HSE06 on r²SCAN geometries predicts that a Ga atom (bonded to 5 O; 2.59 Å from the defect) at interstitial H (charge -1; as a hydroxyl; nearest metals Ga at 2.5 Å, Ga at 2.6 Å, Zn at 2.6 Å, Zn at 2.9 Å and Zn at 3.4 Å) in gallium zinc oxide (amorphous, 1 Ga per 1 Zn) (remark: such values missed their lab check; a learned potential made the glass; metals trap two of the electrons; includes a lasting rearrangement of the glass) has a ⁷¹Ga QCC (C_Q) of -5.3 MHz. r²SCAN predicts that a Ga atom (bonded to 4 O; 2.93 Å from the defect) at interstitial H (charge -1; as a hydroxyl; nearest metals Zn at 2.4 Å, Ga at 2.4 Å, In at 2.7 Å, Zn at 2.8 Å and Zn at 2.8 Å) in amorphous oxide with a metal composition of In:Ga:Zn = 1:3:2 (remark: such values missed their lab check; a learned potential made the glass; metals trap two of the electrons, and in HSE06 such forms are almost never as stable as charge +1; the sign means little, as η is near 1) has a ⁷¹Ga QCC (C_Q) of -15.4 MHz and an EFG tensor asymmetry of 0.97. HSE06 on r²SCAN geometries predicts that a Ga atom (bonded to 5 O at 1.87 to 2.05 Å) in gallium zinc oxide (amorphous, 5 Ga per 1 Zn) (sample 3, generated by quenching, no defect introduced) (remark: such values missed their lab check; a learned potential made the glass) has a ⁷¹Ga QCC (C_Q) of 23.4 MHz. HSE06 on r²SCAN geometries gives a Ga atom (with a share of the trapped electrons; neighbours O at 1.91, 1.98 and 1.98 Å; nearest metal Ga at 2.54 Å; 1.79 Å from the defect) at an O vacancy holding one H (charge -1; as H on metal; the missing O was bonded to 1 In and 2 Ga; nearest metals Ga at 1.7 Å, Ga at 1.8 Å, In at 2.4 Å, Zn at 2.8 Å and Zn at 3.2 Å) in am-InGaZnO4 (remark: such values missed their lab check; a learned potential made the glass; metals trap two of the electrons, and in HSE06 such forms are almost never as stable as charge +1) a ⁷¹Ga QCC (C_Q) of -28.7 MHz and an EFG tensor asymmetry of 0.38. LAK on r²SCAN geometries gives a Ga atom (bonded to 5 O; 2.43 Å from the defect) at interstitial H (charge +1; as a hydroxyl; nearest metals Ga at 2.4 Å, Ga at 2.4 Å, Ga at 2.4 Å, In at 2.8 Å and In at 2.9 Å) in indium gallium oxide (amorphous, 2 In per 1 Ga) (remark: such values missed their lab check; a learned potential made the glass) a ⁷¹Ga QCC (C_Q) of 31.1 MHz. HSE06 on r²SCAN geometries predicts that a Ga atom (bonded to 4 O; 3.41 Å from the defect) at an O vacancy (charge +2; the missing O was bonded to 3 Ga; nearest metals Ga at 2.0 Å, Ga at 2.2 Å, Ga at 2.6 Å, Ga at 3.1 Å and Ga at 3.4 Å) in am-Ga2O3 (remark: such values missed their lab check; a learned potential made the glass) has a ⁷¹Ga QCC (C_Q) of 19.0 MHz. r²SCAN gives a Ga atom (bonded to 5 O; 3.60 Å from the defect) at an O vacancy (charge 0; the missing O was bonded to 2 In and 1 Zn; nearest metals In at 2.0 Å, Zn at 2.3 Å, In at 2.6 Å, Zn at 2.6 Å and In at 3.0 Å) in amorphous oxide with a metal composition of In:Ga:Zn = 2:1:3 (remark: such values missed their lab check; a learned potential made the glass; it may ionize in a larger cell) a ⁷¹Ga QCC (C_Q) of -12.4 MHz and an EFG tensor asymmetry of 0.42. r²SCAN predicts that a Ga atom (bonded to 4 O; 2.88 Å from the defect) at interstitial H (charge -1; as H on metal; nearest metals Ga at 1.6 Å, In at 1.9 Å, Ga at 2.9 Å, Ga at 3.3 Å and In at 3.6 Å) in indium gallium oxide (amorphous, 1 In per 2 Ga) (remark: such values missed their lab check; a learned potential made the glass; usually not the lowest form at this charge) has a ⁷¹Ga QCC (C_Q) of -17.1 MHz and an EFG tensor asymmetry of 0.31. LAK on r²SCAN geometries predicts that a Ga atom (bonded to 4 O; 3.77 Å from the defect) at interstitial H (charge -1; as H on metal; nearest metals Zn at 1.5 Å, Zn at 2.0 Å, Zn at 2.7 Å, Zn at 2.8 Å and Zn at 3.0 Å) in amorphous Ga-Zn oxide (Ga:Zn = 1:5) (remark: such values missed their lab check; a learned potential made the glass; usually not the lowest form at this charge) has a ⁷¹Ga QCC (C_Q) of 11.8 MHz. r²SCAN predicts that a Ga atom (bonded to 5 O; 3.18 Å from the defect) at an O vacancy with one H 6.0 Å away (charge -1; as H on metal; the missing O was bonded to 1 In and 2 Ga; the metals nearest to the vacant site are In at 2.0 Å, Zn at 2.3 Å, Ga at 2.5 Å, Ga at 3.0 Å and In at 3.1 Å) in amorphous oxide with a metal composition of In:Ga:Zn = 2:3:1 (remark: such values missed their lab check; a learned potential made the glass; it may ionize in a larger cell; metals trap two of the electrons, and in HSE06 such forms are almost never as stable as charge +1; the sign means little, as η is near 1) has a ⁷¹Ga QCC (C_Q) of 17.1 MHz and an EFG tensor asymmetry of 0.95. HSE06 on r²SCAN geometries gives a Ga atom (bonded to 4 O; 3.53 Å from the defect) at an O vacancy holding one H (charge -1; as H on metal; the missing O was bonded to 3 Ga; nearest metals Ga at 1.5 Å, Ga at 2.0 Å, Zn at 2.7 Å, Ga at 2.8 Å and Zn at 3.4 Å) in gallium zinc oxide (amorphous, 2 Ga per 1 Zn) (remark: such values missed their lab check; a learned potential made the glass; metals trap two of the electrons) a ⁷¹Ga QCC (C_Q) of 23.1 MHz. HSE06 on r²SCAN geometries predicts that a Ga atom (bonded to 5 O; 3.34 Å from the defect) at interstitial H (charge -1; as H on metal; nearest metals Ga at 1.7 Å, Zn at 1.8 Å, Ga at 2.8 Å, Ga at 3.0 Å and Ga at 3.1 Å) in amorphous oxide with a metal composition of In:Ga:Zn = 1:4:1 (remark: such values missed their lab check; a learned potential made the glass; usually not the lowest form at this charge) has a ⁷¹Ga QCC (C_Q) of -22.5 MHz. r²SCAN predicts that a Ga atom (bonded to 4 O; 3.53 Å from the defect) at an O vacancy (charge +2; the missing O was bonded to 4 In; nearest metals In at 2.2 Å, In at 2.5 Å, In at 2.6 Å, In at 2.7 Å and In at 3.1 Å) in amorphous oxide with a metal composition of In:Ga:Zn = 3:1:1 (remark: such values missed their lab check; a learned potential made the glass; the sign means little, as η is near 1) has a ⁷¹Ga QCC (C_Q) of -15.0 MHz and an EFG tensor asymmetry of 0.98. HSE06 on r²SCAN geometries predicts that a Ga atom (bonded to 5 O; 2.42 Å from the defect) at interstitial H (charge -1; as a hydroxyl; nearest metals Ga at 2.2 Å, Ga at 2.4 Å, In at 2.7 Å, In at 3.0 Å and Ga at 3.2 Å) in indium gallium oxide (amorphous, 1 In per 5 Ga) (remark: such values missed their lab check; a learned potential made the glass; metals trap two of the electrons, and in HSE06 such forms are almost never as stable as charge +1; includes a lasting rearrangement of the glass; the sign means little, as η is near 1) has a ⁷¹Ga QCC (C_Q) of 20.7 MHz. r²SCAN gives a Ga atom (bonded to 4 O; 3.55 Å from the defect) at an O vacancy holding one H (charge -1; as H on metal; the missing O was bonded to 2 In, 1 Ga and 1 Zn; nearest metals Zn at 2.0 Å, In at 2.2 Å, In at 2.3 Å, Ga at 2.5 Å and Ga at 3.3 Å) in amorphous oxide with a metal composition of In:Ga:Zn = 4:1:1 (remark: such values missed their lab check; a learned potential made the glass; it may ionize in a larger cell; metals trap two of the electrons, and in HSE06 such forms are almost never as stable as charge +1) a ⁷¹Ga QCC (C_Q) of 11.5 MHz and an EFG tensor asymmetry of 0.72. r²SCAN predicts that a Ga atom (bonded to 5 O at 1.85 to 2.04 Å) in amorphous oxide with a metal composition of In:Ga:Zn = 3:2:1 (sample 3, generated by quenching, no defect introduced) (remark: such values missed their lab check; a learned potential made the glass) has a ⁷¹Ga QCC (C_Q) of 9.9 MHz and an EFG tensor asymmetry of 0.54.